Simulation summary

- VF2 in P42/mnm: HSE06 calculated band gap 3.11 eV
- Li4BaN2 in I41/amd: PBE+D4 mean electron mass 0.30 electron masses
- CuAl2-type FeGe2, (101) slab, 7.5-Å-thick slab: PBEsol (remark: not the ground state) work function 4.50 eV
- B1 PbS, (110) slab, 10.6-Å-thick slab: PBE surface energy 0.46 J/m²